Cs₂Co₂PdSe₄ (space group Fmmm, #69) was studied in r2SCAN+rVV10, where its Bader volume averaged over Cs sites equals 35.7 Å³, its Bader volume averaged over Co sites equals 14.8 Å³, its Bader volume averaged over Pd sites equals 21.0 Å³ and its Bader volume averaged over Se sites equals 29.9 Å³.
Within r2SCAN meta-GGA, LaInAl (space group P6̄m2, #187) is found to have an In quadrupolar coupling constant CQ (absolute value) of 37.7 MHz, a maximum indium nuclear quadrupole resonance (NQR) frequency of 6.28 MHz, an electric field gradient Vzz at Al of 0.21 ×10²¹ V/m², an EFG asymmetry parameter η at the Al site of 0.00, an Al quadrupolar coupling constant CQ (absolute value) of 0.730 MHz and a maximum aluminum nuclear quadrupole resonance (NQR) frequency of 0.219 MHz.
Within HSE06 hybrid DFT, Y2Ni4RuGe3 (space group P-4m2) is found to have a calculated electronic band gap of 0.00 eV.
CuAg8 (space group C2/m) was studied in r2SCAN meta-GGA, where its ΔEf equals 0.04 eV/atom.